stepped (000-1) surface of 4H-SiC (bilayer step height), all other surface sites capped by H, reaction CH3* → CH2* + H* (decomposition of an adsorbed fragment; the group's H moves to a surface Si atom that is two bonds from its site) at two neighbouring atoms of a step's edge (Si-CH3 and bare Si), cell cross-section 2.62 nm² parallel to the surface | r2SCAN+rVV10 (remark: not checked against measurements) | reaction energy: 0.47 eV
dissociation of adsorbed SiCl2N(CH3)2 into adsorbed N(CH3)2 and SiCl2 on the Si-terminated (112) surface of tetragonal WSi2 | rev-vdW-DF2 (remark: not checked against measurements) | reaction energy (each species adsorbed separately): 0.19 eV
CHCHCCHCHC* → CHCCHCHC* + CH* on Ni(111) | optB88-vdW//rev-vdW-DF2 (remark: not checked against measurements) | reaction energy (each species adsorbed separately): -0.19 eV
the reaction B2* → 2 B* on Mo(321) | optB88-vdW//rev-vdW-DF2 (remark: not checked against measurements) | reaction energy (each species adsorbed separately): 0.15 eV